First-principles data

[Stillinger-Weber (force field)] HgZnTe2 (P-4m2), -1.5% biaxial strain in the (110) plane: energy relative to the unstrained cell = 2.416 meV/atom, mean in-plane stress, positive in tension = -0.843 GPa